Simulation summary

Within r2SCAN, InGaZnO4 (R3m) with Y on 11.1% of the Zn sites (1.4×10²¹ cm⁻³) (crystal with Ga and Zn in separate layers, periodic array of neutral dopants, at the undoped r2SCAN lattice, no spin-orbit coupling) (remark: not checked against measurements) is found to have a Fermi level position with respect to the conduction band edge (EF − Ec) of 1.312 eV.
Within TASK on r2SCAN geometries, Te-substituted AlSb (F-43m, Sb-site dopant fraction 6.25%, dopant concentration 1.1×10²¹ cm⁻³) (ordered neutral dopants, r2SCAN+rVV10 lattice parameters of the pristine host, spin-orbit coupling neglected) (remark: not checked against measurements) is found to have a penetration of the Fermi level into the rigid conduction band of the undoped host filled with as many electrons of 0.289 eV and a density of states at the Fermi energy for a rigid-band model of the pristine host with equal electron density of 6e+21 per eV per cm³.
Within LAK on r2SCAN geometries, Te-substituted GaAlAs2 (P-4m2, 6.25% of the As sublattice, dopant concentration 1.4×10²¹ cm⁻³) (ordered alloy, periodic dopants in charge state q = 0, undoped lattice parameters from r2SCAN, w/o SOC) (remark: not checked against measurements; the sampled k-points may miss some valleys) is found to have a Fermi energy measured from the bottom of the conduction band in the dopant-free host with as many added electrons and a uniform neutralizing background of 0.496 eV.
Within r2SCAN, MgZnO2 (Pmc21) with 12.5% of the Mg sites occupied by Si (2.6×10²¹ cm⁻³) (ordered alloy, periodic dopants in charge state q = 0, undoped lattice parameters from r2SCAN, w/o SOC) (remark: not checked against measurements) is found to have a penetration of the Fermi level into the rigid conduction band of the undoped host filled with as many electrons of 2.176 eV and a density of states at the Fermi energy for a rigid-band model of the pristine host with equal electron density of 5.3e+21 per eV per cm³.
Within r2SCAN, Zn2SnO4 (P4122):W_Zn 6.25%, 1.5×10²¹ cm⁻³ (dopants: neutral and periodic, site neighbors: 6 O, lattice: undoped r2SCAN, site symmetry: 2, SOC: off) (remark: not checked against measurements) is found to have a penetration of the Fermi level into the rigid conduction band of the undoped host filled with as many electrons of 1.380 eV and a density of states at the Fermi energy for a rigid-band model of the pristine host with equal electron density of 2.2e+21 per eV per cm³.
Within r2SCAN, Cl-substituted ZnSe (F-43m, Se-site dopant fraction 6.25%, dopant concentration 1.4×10²¹ cm⁻³) (periodically doped with neutral impurities, r2SCAN cell parameters from before doping, excluding SOC) (remark: not checked against measurements; the sampled k-points may miss some valleys) is found to have a Fermi energy measured from the bottom of the conduction band in the dopant-free host with as many added electrons and a uniform neutralizing background of 1.354 eV.
BAs (F-43m) with C on 6.25% of the B sites (2.3×10²¹ cm⁻³) (periodic array of neutral dopants, at the undoped r2SCAN lattice, no spin-orbit coupling) was studied in LAK on r2SCAN geometries (remark: not checked against measurements), where its Fermi energy measured from the bottom of the conduction band in the dopant-free host with as many added electrons and a uniform neutralizing background equals 0.437 eV.
Ga-site-doped GaP (F-43m) with 3.9×10²⁰ Sn atoms per cm³ (1.56% of that sublattice) (periodically doped with neutral impurities, r2SCAN cell parameters from before doping, excluding SOC) was studied in LAK on r2SCAN geometries (remark: not checked against measurements; the sampled k-points may miss some valleys), where its Fermi level position with respect to the conduction band edge (EF − Ec) equals 0.130 eV.
Within r2SCAN, Br:CdS in the wurtzite (P6₃mc) structure at [Br] = 5.5×10²⁰ cm⁻³, i.e. 2.78% of the S sites (ordered neutral dopants, r2SCAN+rVV10 lattice parameters of the pristine host, spin-orbit coupling neglected) (remark: not checked against measurements) is found to have a Fermi level position with respect to the conduction band edge (EF − Ec) of 0.940 eV.
Se-doped InN (P63mc, 1.39% of N sites substituted, 4.5×10²⁰ cm⁻³) (periodically doped with neutral impurities, r2SCAN cell parameters from before doping, excluding SOC) was studied in r2SCAN (remark: not checked against measurements), where its Fermi energy measured from the bottom of the conduction band in the dopant-free host with as many added electrons and a uniform neutralizing background equals 1.255 eV.
the P63mc phase of ZnO incorporating 2.6×10²¹ Mo atoms per cm³ in place of 6.25% of its Zn atoms (neutral-dopant supercell, cell held at the pristine r2SCAN lattice, mirror-only site symmetry, spin-orbit coupling omitted) was studied in TASK on r2SCAN geometries (remark: not checked against measurements; another form is close in energy, and other methods may prefer it; dopant states pin the Fermi level, so the carrier count is an estimate), where its penetration of the Fermi level into the rigid conduction band of the undoped host filled with as many electrons equals 1.495 eV and its density of states at the Fermi energy for a rigid-band model of the pristine host with equal electron density equals 2.7e+21 per eV per cm³.
MgZnO2 (Pmc21) with 6.25% of the Zn sites occupied by Sb (1.3×10²¹ cm⁻³) (ordered alloy host, neutral periodic dopants, undoped r2SCAN lattice kept, Wyckoff site symmetry m, no SOC) was studied in HSE06 on r2SCAN geometries (remark: not checked against measurements; another form is close in energy, and other methods may prefer it), where its Fermi energy measured from the bottom of the conduction band in the dopant-free host with as many added electrons and a uniform neutralizing background equals 1.144 eV.
Within LAK on r2SCAN geometries, ZnO (P63mc) with P on 1.39% of the Zn sites (5.9×10²⁰ cm⁻³) (periodic array of neutral dopants, at the undoped r2SCAN lattice, site symmetry 3m, no spin-orbit coupling) (remark: not checked against measurements) is found to have a penetration of the Fermi level into the rigid conduction band of the undoped host filled with as many electrons of 1.437 eV and a density of states at the Fermi energy for a rigid-band model of the pristine host with equal electron density of 2.6e+21 per eV per cm³.
Te-substituted GaSb (F-43m, Sb-site dopant fraction 6.25%, dopant concentration 1.1×10²¹ cm⁻³) (ordered neutral dopants, r2SCAN+rVV10 lattice parameters of the pristine host, spin-orbit coupling neglected) was studied in TASK on r2SCAN geometries (remark: not checked against measurements), where its penetration of the Fermi level into the rigid conduction band of the undoped host filled with as many electrons equals 0.700 eV and its density of states at the Fermi energy for a rigid-band model of the pristine host with equal electron density equals 5.5e+21 per eV per cm³.